Simulation summary

compound & space group & case & functional & remark & E_surf [J/m2] \\
\hline
Ag2 As1 Cl1 Tl2 (100) surface & Pmn2_1 & 4.6 Å thin film & SevenNet-0 (machine-learned potential) & - & 0.13 \\
Te-I (0001) surface & - & 4.0 Å thin film & WC & doubtful: it includes the strain energy of another functional's geometry & 0.60 \\